Computed values

When W2Mo2S2Te5Se (space group Cm) (+3% biaxial strain in the (001) plane, other dimensions held) is calculated with r2SCAN+D3(BJ) (remark: doubtful), the CBM effective mass is 0.55 mₑ.

When In2Bi (space group Fm-3m) is calculated with vdW-DF-cx, the formation energy is 0.12 eV atom⁻¹.

When SrInN (space group P4/nmm) is calculated with HSE06, the theoretical VBM–CBM gap is 0.00 eV.

When ordered Ga0.6Al0.4P0.4Sb0.6 (space group I-4m2) is calculated with PBEsol, the Hill shear modulus is 35.48 GPa, the VRH-averaged elastic modulus E is 89.58 GPa, the elastic stiffness constant C11 is 117.8 GPa, the elastic stiffness constant C12 is 25.48 GPa and the elastic stiffness constant C13 is 45.99 GPa.

We ran r²SCAN on Nb4InGaC2 (space group P-6m2) (-2.4% biaxial strain in the (0001) plane) and found that its D(E) averaged from about 0.2 eV below to about 0.2 eV above E_F is 0.412 states/eV per atom, its E(ε) − E(0) is 16.60 meV atom⁻¹ and its average in-plane stress (tensile positive) is -7.490 GPa.

We ran PBEsol on VCo2Ge (space group Fm-3m) and found that its total magnetic moment per atom is 0.71 μB/atom.

We ran LDA on ordered RbCu3Sn0.5Ge0.5 (space group R3m) (remark: doubtful: it includes the strain energy of another functional's geometry) and found that its formation energy is 0.25 eV atom⁻¹.

We ran TASK on TiNbMn4 (space group F-43m) (remark: doubtful) and found that its total magnetic moment per atom is 1.48 μB/atom.

We ran HSE06 on Ag7Cu (space group P4/mmm) and found that its D(E) averaged from about 0.2 eV below to about 0.2 eV above E_F is 0.229 states/eV per atom.

When Zr2CoNiBi2 (space group P-4m2) is calculated with PBEsol+SOC, the theoretical VBM–CBM gap is 0.00 eV.

We ran MS2 on SnTe (space group Pm-3m) and found that its D(E) averaged from about 0.2 eV below to about 0.2 eV above E_F is 0.661 states/eV per atom and its mean Fermi velocity ⟨v_F⟩ is 8.869 10⁵ m/s.

When CH7N7O4 (space group Pc) (-3% biaxial (001) strain at constant perpendicular cell length) is calculated with rVV10, the E(ε) − E(0) is 2.485 meV atom⁻¹ and the average in-plane stress (tensile positive) is -1.612 GPa.

When Pb2MgSn2S5 (space group R-3m) is calculated with r²SCAN, the volume is 24.1 Å3/atom.

We ran MACE-MPA-0 (machine-learned potential) on Sc3CoIn (space group P63/mmc) and found that its formation energy is -0.32 eV atom⁻¹.

When NbPt3 (space group I4/mmm) is calculated with revTPSS (remark: doubtful: it includes the strain energy of another functional's geometry), the formation energy is -0.67 eV atom⁻¹.

We ran r2SCAN+D4 on C8O4Te2 (space group Pnnm) and found that its hole eff. mass (directional harmonic avg.) is 0.654 mₑ.